First-principles data

Within PBEsol, randomly placed P atoms on Si sites in CoSi2 [Fm-3m] (12.1 per 100 lattice sites, or 18% of the Si sites) is found to have an electronic density of states at the Fermi energy, N(E_F) of 0.29 states/(eV atom).

Within rev-vdW-DF2, the band of the bend of CH bonded to two C and Hf (mixed with the C-C stretch of CH bonded to two C and Hf; the highest in wavenumber of 5 such; 2 modes per cell) at the reacting site before the step O-H* + O-Hf(C5H5)(NMe2)2* → (O)2Hf(C5H5)(NMe2)* + HNMe2 (earlier: HfCp(NMe2)3 binds at O-H and loses NMe2 as HNMe2) on amorphous SiO₂ with 4.1 OH/nm² (A_cell = 1.5 nm²) (remark: not checked against measurements; one small patch, and a learned potential made the glass) is found to have an I_IR per cell (E ⊥ surface) of 3.4 km/mol.

Within r2SCAN, the point defect As_{Ge} in α-Ge (energetically preferred configuration in each charge state) is found to have a principal value of the isotropic elastic dipole tensor, P, for q = +1 and E_F = E_VBM (positive = expansive) of 1.3 eV.

Within r2SCAN+rVV10, polar orthorhombic (Pca21) HfO2 with Mg on 3.12% of the cation sites and compensating vacancies on 1.56% of the O sites (stress-free, one quasi-random Hf31MgO63 cell) is found to have a ⟨Z*⟩ of Mg of 2.26 e, a ⟨Z*⟩ of Hf of 5.17 e and a ⟨Z*⟩ of O of -2.58 e.

the dipolar dissociation (DD) channel e⁻ + MoOClBr → O⁻ + [MoClBr]⁺ + e⁻ (gas phase) was studied in B2GP-PLYP-D3(BJ)//ωB97X-D3(BJ) (remark: not checked against measurements), where its 0 K thermochemical threshold energy equals 13.95 eV.

A Si atom (bonded to 4 N at 1.72 to 1.75 Å; 3.4 Å into the amorphous Si3N4 from the interface) in a stack of Si₃N₄/Si(001) interface was studied in HSE06 ΔSCF (remark: atoms' shifts narrowly missed their lab check; one small model of the interface; the frozen core made Si's shifts 12% too large in test molecules; includes this model's interface dipole), where its Si 2p binding energy shift relative to the average inside the Si layer equals 2.54 eV.

Within RPBE + a Boltzmann size-effect model, RuSb [Pnma] (single-crystalline, specularity parameter p = 0, average over crystal orientations) (remark: not checked against measurements; its bulk resistivity comes from a calculation that missed its lab check) is found to have a thin-film resistivity at 295 K and 5 nm thickness of 94.3 uOhm cm, a thin-film resistivity at 295 K and 10 nm thickness of 87.0 uOhm cm, a thin-film resistivity at 295 K and 20 nm thickness of 83.6 uOhm cm and a thin-film resistivity at 295 K and 50 nm thickness of 81.6 uOhm cm.

A periodically ordered alloy containing 1 Ga_Al per 2 Al lattice sites in AlN [P6₃mc] (WZ, AlGaN₂ cell, P3m1, net charge 0, full Ga (0001) planes, pure shear on the (10-10)[-12-10] slip system, other σ_ij relaxed) was studied in RPBE, where its true shear stress at a shear strain of 21% equals 17.7 GPa, its true shear stress at a shear strain of 24.5% equals 18.6 GPa, its true shear stress at a shear strain of 26.3% equals 18.7 GPa, its true shear stress at a shear strain of 28% equals 18.7 GPa, its true shear stress at a shear strain of 29.8% equals 18.2 GPa and its true shear stress at a shear strain of 31.5% equals 17.5 GPa.

CH₂CHCHCH/Ru(10-11) was studied in r2SCAN+rVV10//rev-vdW-DF2 (remark: the same calculation in rev-vdW-DF2 missed its lab check), where its E_f (vs. CH₄(g), H₂(g)) equals 2.56 eV.

anatase TiO₂:Sc,Sb (2 Sc and 2 Sb at Ti sites, 8-formula-unit cell) (most stable of the configurations tested, unstressed, P2221 space group, axes in the ideal anatase setting with a ≤ b) was studied in PBEsol (remark: the same calculation in PBEsol on the r2SCAN+rVV10 structure missed its lab check), where its optical relative permittivity parallel to a equals 5.18, its electronic dielectric constant ε_∞ along b equals 5.18 and its clamped-ion dielectric constant in the c direction equals 5.13.

gaseous SnH2(iPr) (name: dihydrido(isopropyl)tin) was studied in CCSD(T)//ωB97X-D3(BJ) (remark: not checked against measurements), where its first vertical ionization energy equals 7.65 eV, its adiabatic ionization energy equals 6.95 eV, its vertical electron affinity (VEA) equals 1.23 eV, its adiabatic EA equals 1.83 eV and its vertical detachment energy of the anion equals 2.23 eV.

Within PBE0-D3(BJ)//ωB97X-D3(BJ), the formation of Ru(NH₂)₂(tmm)(CO)₂ from Ru(tmm)(CO)₂ and N₂H₄ via gas-phase oxidative addition (tmm: trimethylenemethane) (remark: the same calculation in ωB97M-V missed its lab check on activation energies; spin-contaminated) is found to have a ΔH‡(298 K) relative to separated reactants on the singlet surface of 175.2 kJ mol⁻¹.